Computed values

Formula; Space group; System; Functional; Remark; Result
ScNaK2F6; I4/m; (100) surface plane, 11.9 Å film; HSE12s; -; ionization potential (IP) 8.66 eV
AuNi2Pt3; P4/mmm; (110) surface plane, 7.7 Å film; v2-sregTM; -; work function 5.29 eV
Nb4TaHfB8; C2/m; -; GGA-PBEsol; -; formation energy per atom -0.89 eV/atom
BaRh2GeP; -; (100) film, about 8 Å thick; HSE; -; calculated bandgap 0.00 eV
Ga3Cu8Ca3; P-1; neutral copper antisite on the gallium site (Cu_{Ga}) (4-fold site), 28-atom cell; r²SCAN; -; "mean radial displacement of the defect's first coordination shell (positive outward) -0.022 Å; maximum host-atom displacement 0.072 Å"
Pd4As; P-421c; (001) surface plane, 11.3 Å film; PET-OMat-S (machine-learned potential); -; specific surface energy 1.30 J m-2
PdRb2F2Cl2; Cmmm; -; HSE; -; "calculated widest band gap in the vicinity of the Fermi level 3.500 eV; calculated E_LUMO − E_HOMO 3.500 eV"
Co4Zr3Hf3Si6; Amm2; -; r2SCAN-L; -; density of states within about 0.4 eV of the Fermi energy 0.735 states/eV per atom
MoBr3; Pmmn; -; HSE; -; "calculated widest band gap in the vicinity of the Fermi level 2.964 eV; calculated E_LUMO − E_HOMO 2.964 eV; maximum site-projected spin moment 2.121 Bohr magnetons"
CdBe2Se3; Fdd2; (010) surface plane, 5.8 Å film; PBEsol+D3; -; E_vac − E_CBM 3.42 eV
Y2TeSe; R3m; bromine on the selenium site (Br_{Se}), 1 in 7; rVV10; doubtful; density of states within about 0.4 eV of the Fermi energy 0.491 states/eV per atom
Cd2Zn3S2Se3; Imm2; Sb substituting for Zn (next to 2 S and 2 Se), 1 in 9; GGA-PBEsol; -; ΔE_sub 2.89 eV